SrRbCl2Br (100) (No. 127), 3.8 Å film by HSE06 -> surface energy σ 0.24 J/m²
SnZr3 (111) (No. 221), 7.6 Å film by r²SCAN -> surface energy σ 1.47 J/m²
In3HfSc2 (101) (No. 123), 12.2 Å film by PET-OMAD-S (machine-learned potential) -> surface energy σ 1.42 J/m²
Y5SbBi4 (Immm), (100) surface, 6.6 Å film by r²SCAN -> surface energy σ 1.12 J/m²
Mn2CrCGe (I4/mcm), (100) surface, 7.8 Å film by SevenNet-l3i5 (machine-learned potential) -> surface energy σ 1.79 J/m²
SrAuP (Immm), (100) surface, 6.4 Å film by PET-OMat-S (machine-learned potential) -> surface energy σ 0.74 J/m²
Zn3BeS2Se2 (11-20) (No. 160), 5.7 Å film by HSE06 -> surface energy σ 0.44 J/m²
ordered LaP0.2As0.8 (010) (No. 71), 9.1 Å film by vdW-DF3-opt1 (remark: doubtful: it includes the strain energy of another functional's geometry) -> surface energy σ 0.77 J/m²
Ag2BeI4 (101) (No. 121), 16.7 Å film by PBEsol -> surface energy σ 0.11 J/m²
GaPd8Te2 (001) (No. 2), 12.7 Å film by PBEsol (remark: doubtful: the cells may differ in a second way, such as a distortion that only some of them made, so their differences needn't come from the stated change) -> surface energy σ 0.95 J/m²
Ga2BiSbO8 (Cmmm), (100) surface, 9.7 Å film by r²SCAN+D3(BJ) (remark: doubtful: it includes the strain energy of another functional's geometry) -> surface energy σ 2.08 J/m²
NiPd6Co2 (100) (No. 69), 5.7 Å film by MACE-MPA-0 (machine-learned potential) -> surface energy σ 1.71 J/m²
Bi2Y3S (11-20) (No. 164), 8.4 Å film by HSE06 (remark: doubtful: it includes the strain energy of another functional's geometry) -> surface energy σ 0.87 J/m²
Sn2PbS2Se (001) (No. 36), 8.8 Å film by PET-MAD-S 1.6 (machine-learned potential) -> surface energy σ 0.19 J/m²
SnPb3Se4 (100) (No. 139), 6.1 Å film by HISS (remark: doubtful: it includes the strain energy of another functional's geometry) -> surface energy σ 0.10 J/m²
HfCu4Zn4 (I4/mmm), (100) surface, 12.6 Å film by PBEsol -> surface energy σ 1.68 J/m²
LaY2ScO6 (Cm), (010) surface, 3.7 Å film by PBEsol -> surface energy σ 0.99 J/m²
SnPb4SeTe4 (110) (No. 107), 6.4 Å film by r²SCAN+SOC (remark: doubtful: it includes the strain energy of another functional's geometry) -> surface energy σ 0.12 J/m²
CdCu2SiS3Se (010) (No. 8), 3.9 Å film by r²SCAN -> surface energy σ 0.52 J/m²
CuCd2GaS4 (Cm), (010) surface, 9.7 Å film by PBEsol -> surface energy σ 0.35 J/m²
Ga2La5 (100) (No. 72), 7.9 Å film by HSE12s (remark: doubtful: it includes the strain energy of another functional's geometry) -> surface energy σ 0.95 J/m²
Cu2PtFe (100) (No. 119), 5.5 Å film by r²SCAN -> surface energy σ 1.98 J/m²
B4PAs2Sb (010) (No. 8), 3.4 Å film by PET-MAD-S 1.6 (machine-learned potential) -> surface energy σ 1.11 J/m²
Zr3O2 (R-3c), (10-11) surface, 11.5 Å film by r²SCAN -> surface energy σ 1.78 J/m²